First-principles data

a Ti vacancy in a stack of amorphous HfO2 between TiN(001) electrodes with 5.2 more O per nm² (site in the electrode's interface layer (interface 1), CN(N) = 5, CN(O) = 1, 8.6×10¹³ cm⁻²) was studied in DFT-PBEsol (remark: one site in one model; includes another atom's leaving its site; only its sign was checked against measurements), where its shift of the electron barrier (positive if the effective work function rises) equals 0.01 eV.